{"compound": "a-SiO₂ with 4.1 surface OH sites per nm²", "system": "loss peak (mostly the C-C stretch of CH bonded to two C and Ru) in the infrared difference spectrum (after less before, reacting groups only, field normal to the surface, 20 cm-1 line width) of the step O-H* + O-Ru(EtCp)* → (O)2Ru* + EtCpH (earlier: Ru(EtCp)(dmpd) binds at O-H and loses dmpd as Hdmpd; dmpd = 2,4-dimethylpentadienyl), supercell cross-section 1.5 nm²", "method": "r2SCAN+rVV10", "remark": "such values missed their lab check in r2SCAN+rVV10; one small patch, and a learned potential made the glass; the product may have lower forms", "harmonic frequency [cm^-1]": 1400}
{"compound": "Si(100)-(2×1), with one OH and one H on each dimer, and every OH on the same side of the row", "system": "band of the Mo-O stretch of O bonded to Mo and Si (mixed with the Si-O stretch of O bonded to Mo and Si; one mode per cell) at the reacting site before the step O-H* + O-MoO2Cl* → (O)2MoO2* + HCl (earlier: MoO2Cl2 binds at O-H and loses Cl as HCl), 1.2 nm² cell", "method": "r2SCAN+rVV10", "harmonic frequency [cm^-1]": 873, "harmonic band position after H → D exchange [cm^-1]": 873}
{"compound": "a-InGaZnO₄ with 6.9 surface OH sites per nm²", "system": "band of the O-H stretch of weakly hydrogen-bonded OH bonded to two Zn (one mode per cell) at the reacting site before the step O-H* + O-SiH3* → (O)2SiH2* + H2 (earlier: SiH3(NiPr2) binds at O-H and loses NiPr2 as HNiPr2), supercell cross-section 1.2 nm²", "method": "rev-vdW-DF2", "remark": "such values missed their lab check in r2SCAN+rVV10; one small patch, and a learned potential made the glass", "harmonic frequency [cm^-1]": 3494}